Simulation summary

According to r²SCAN+rVV10, ScMoO2 in P2/c has a volume of 13 Å³/atom.
According to r2SCAN, Sc$_{4}$ZrN$_{5}$ in I4/mmm has a volume of 12 Å³/atom.